Calculated properties

A two-dimensional (2D) nanosheet of AlSb (space group R-3m, rhombohedral) (layer count 3) was studied in PBE+D3(BJ), where its cleavage energy Ecl equals 0.72 J m⁻².
A two-dimensional (2D) nanosheet of TiZrSe4 (space group P2/m, monoclinic) (layer count 1) was studied in DFT-LDA, where its cleavage energy Ecl equals 0.27 J m⁻².
A sheet of TiS2 (space group P-3m1) (1 layer) was studied in DFT-LDA, where its cleavage energy Ecl equals 0.37 J m⁻².
A two-dimensional (2D) nanosheet of Janus SnSSe (layer count 2) was studied in PBE+D3(BJ), where its cleavage energy Ecl equals 0.36 J m⁻².
A two-dimensional (2D) nanosheet of C (space group Fmmm, orthorhombic) (layer count 2) was studied in rev-vdW-DF2, where its cleavage energy Ecl equals 0.39 J m⁻².
Within rev-vdW-DF2, a two-dimensional (2D) nanosheet of VMoWS6 (space group Cm, monoclinic) (layer count 1) is found to have a cleavage energy Ecl of 0.43 J m⁻².
Within DFT-LDA, a sheet of Mo2ReS5Se (space group Cm) (2 layers) is found to have a cleavage energy Ecl of 0.39 J m⁻².
Within PET-OMat-S+D3(BJ) (machine-learned potential), a two-dimensional (2D) nanosheet of BiSbTe3 (space group P2/m, monoclinic) (layer count 2) is found to have a cleavage energy Ecl of 0.40 J m⁻².
Within DFT-LDA, a two-dimensional (2D) nanosheet of α-SnO (layer count 2) is found to have a cleavage energy Ecl of 0.57 J m⁻².
Within r2SCAN+rVV10, a sheet of SnGeSeTe (space group Pm) (2 layers) (remark: doubtful) is found to have a cleavage energy Ecl of 0.53 J m⁻².
Within r2SCAN+rVV10, a sheet of Ge2SeTe (space group P21/m) (1 layer) is found to have a cleavage energy Ecl of 0.42 J m⁻².
Within PBE+D3(BJ), a two-dimensional (2D) nanosheet of MoSeS (space group Pm, monoclinic) (layer count 2) is found to have a cleavage energy Ecl of 0.56 J m⁻².
Within PBE+D3(BJ), a two-dimensional (2D) nanosheet of ReMoTa2S8 (space group Cm, monoclinic) (layer count 2) is found to have a cleavage energy Ecl of 0.58 J m⁻².
A sheet of Zn2PBr (space group R3m) (1 layer) was studied in PBE+D3(BJ), where its cleavage energy Ecl equals 0.30 J m⁻².
A two-dimensional (2D) nanosheet of trigonal SbI3 (layer count 1) was studied in PET-OMat-S+D3(BJ) (machine-learned potential), where its cleavage energy Ecl equals 0.21 J m⁻².
Within PET-OMAD-S+D3(BJ) (machine-learned potential), a two-dimensional (2D) nanosheet of BiTeI (space group P3m1, trigonal) (layer count 1) is found to have a cleavage energy Ecl of 0.49 J m⁻².